DFT results

compound & symmetry & theory & remark & result \\
\hline
Cu2 S2 Te1 Ti1 (0001) surface & P-3m1, No. 164 & r2SCAN meta-GGA & - & work function Φ 5.54 eV \\
CrFePt2 & P4/mmm & r2SCAN meta-GGA & - & largest site-resolved magnetic moment 3.30 μB; magnetization 0.00 T; spin polarization ratio at the Fermi energy (absolute value) 77 %; energy by which FM order is favored over the best competing order -286 meV per magnetic atom \\
Ga3 Ni4 Te1 & R3m, No. 160 & r2SCAN meta-GGA & - & heat of formation -0.21 eV atom⁻¹ \\
Zr14N15 & P-3m1 & r2SCAN meta-GGA & - & average volume per atom 12.2 A^3/atom \\
La8CuNi3O16 & C2/m & r2SCAN+U & - & ρ 6.96 g/cc; formation energy ΔE_cp relative to the most competing phases 18 meV atom⁻¹ \\
Ag18 F16 I4 O1 Tc1 & P2/m, No. 10 & r2SCAN meta-GGA & the magnetic order is undecided & magnetic moment 0.07 μB/atom \\
Bi8 La6 O21 & C2/m, No. 12 & HSE06 hybrid DFT & - & magnetic moment 0.00 μB/atom \\
Al4 Cs2 Cu1 Si2 & I4/mmm, No. 139 & r2SCAN+rVV10 & - & area-averaged γ of the equilibrium crystal shape (ECS) 0.24 J m-2; fraction of the Wulff shape covered by the predominant {hkl} family 75 %; flatness of the Wulff construction 5.57; elongation of the Wulff shape 1; Wulff crystal sphericity 0.58; formation energy of a 5 nm nanoparticle -0.074 eV atom⁻¹ \\